Calculated properties

Task: estimate the PET-MAD-S 1.6 (machine-learned potential) result for monoclinic As₃PTe₆ (P2₁/m, no. 11) (remark: without LO-TO splitting).
Answer: highest Γ-point phonon frequency 298 cm-1

Q: What does DFT-PBEsol give for cubic InMn₄Ti (F-43m, no. 216) (remark: without LO-TO splitting)?
A: The highest Γ-point phonon frequency is 344 cm-1.

Q: What does MACE-MPA-0 (machine-learned potential) give for tetragonal CSc₂SiY (P4/mmm, no. 123) (remark: without LO-TO splitting)?
A: The highest Γ-point phonon frequency is 410 cm-1.

Task: estimate the DFT-r2SCAN result for V3Hf4Ga (Pmmm) (remark: doubtful; without LO-TO splitting).
Answer: highest Γ-point phonon frequency 225 cm-1

Q: What does PET-MAD-S 1.6 (machine-learned potential) give for orthorhombic Au₂HfK₂Te₄ (C222, no. 21) (remark: without LO-TO splitting)?
A: The highest Γ-point phonon frequency is 193 cm-1.

Task: estimate the DFT-PBEsol result for trigonal Ba₃CaGe₂O₈ (P-3m1, no. 164) (remark: without LO-TO splitting).
Answer: highest Γ-point phonon frequency 831 cm-1

Task: estimate the DFT-HSE06 result for tetragonal Ni₂RhTa (P4/mmm, no. 123) (remark: without LO-TO splitting).
Answer: highest Γ-point phonon frequency 258 cm-1

Q: What does DFT-PBEsol give for orthorhombic FeIrNiTa (Pmmm, no. 47) (remark: without LO-TO splitting)?
A: The highest Γ-point phonon frequency is 252 cm-1.

Task: estimate the PET-OMat-S (machine-learned potential) result for FeZnTi2O6 (R3) (remark: without LO-TO splitting).
Answer: highest Γ-point phonon frequency 675 cm-1

Task: estimate the DFT-PBEsol result for cubic Ge₂N₄Si (Fd-3m, no. 227) (-1.5% biaxial strain in the (001) plane) (remark: without LO-TO splitting).
Answer: highest Γ-point phonon frequency 880 cm-1

Q: What does PBEsol0+SOC give for rhombohedral AsO₃Sc (R3m, no. 160) (remark: without LO-TO splitting)?
A: The highest Γ-point phonon frequency is 777 cm-1.

Task: estimate the PET-MAD-S 1.6 (machine-learned potential) result for Mg4ZnS5 (R-3m) (remark: without LO-TO splitting).
Answer: highest Γ-point phonon frequency 405 cm-1

Task: estimate the PET-OMat-S (machine-learned potential) result for orthorhombic Ga₂InLaPd (Imm2, no. 44) (remark: without LO-TO splitting).
Answer: highest Γ-point phonon frequency 223 cm-1

Q: What does MACE-MPA-0 (machine-learned potential) give for tetragonal Pd₄Ta (I4/m, no. 87) (remark: without LO-TO splitting)?
A: The highest Γ-point phonon frequency is 189 cm-1.

Task: estimate the MACE-MPA-0 (machine-learned potential) result for YCoZn4 (F-43m) (remark: without LO-TO splitting).
Answer: highest Γ-point phonon frequency 287 cm-1

Q: What does PET-OMat-S (machine-learned potential) give for tetragonal FeLi₂Ni₉ (P4/mmm, no. 123) (remark: without LO-TO splitting)?
A: The highest Γ-point phonon frequency is 475 cm-1.